DFT results

formula & symmetry & case & functional & remark & result \\
\hline
o-HfO$_2$ & Pca2$_1$, orthorhombic & interstitial hydrogen atom next to nitrogen incorporated on the oxygen sublattice, +1 charge state, spin-1/2, at the O site with 3 Hf neighbors at an average distance of 2.10 Å, near-C1 symmetry & DD-PBE0 on HSE06 geometries & this charge is never the stable one; the electron may be partly the host's own & total net spin on hydrogen atoms 0.03 electrons; total net spin on hafnium atoms 0.01 electrons; total net spin on nitrogen atoms 0.62 electrons; total net spin on oxygen atoms 0.34 electrons \\
HfZrO4 & Pc & La on Zr's site next to interstitial H, polar orthorhombic phase, Hf and Zr in alternate (001) planes, charge -1, spin 1/2, about C1 symmetry & r2SCAN on HSE06 geometries & this charge is never the stable one & total net spin on hydrogen atoms 0.01 electrons; total net spin on hafnium atoms 0.12 electrons; total net spin on lanthanum atoms 0.00 electrons; total net spin on oxygen atoms 0.29 electrons; total net spin on zirconium atoms 0.58 electrons \\